Computed values

We ran r²SCAN+rVV10 on the band of the bend of CH bonded to two C and Hf (the 2nd highest in wavenumber of 6 such; 2 modes per cell) at the reacting site before the step O-Hf(C5H5)2Cl* + H2O → O-Hf(C5H5)2(OH)* + HCl (earlier: HfCp2Cl2 binds at O-H and loses Cl as HCl) on hydroxylated α-cristobalite SiO2(101) (single silanols, 4.9 OH/nm²) (lateral cell size 1.6 nm²) (remark: such values missed their lab check in r2SCAN+rVV10) and found that its intensity-weighted mean harmonic frequency is 1282 cm⁻¹ and its harmonic frequency with H replaced by D is 1006 cm⁻¹.